ordered Rb0.25Na0.5Li0.25ScO2 in R-3m by DFT-HSE06 -> V/N 12 Å^3/atom
Ta8InTe in P42/m by r2SCAN+rVV10 -> ΔH_f 0.0 eV atom⁻¹
YHf2WRe5 in C2221 by DFT-r2SCAN -> modulus of rigidity 72 GPa, Young modulus 197 GPa
Ga3CrO6 in I-4m2 by r2SCAN+U -> bulk modulus 175 GPa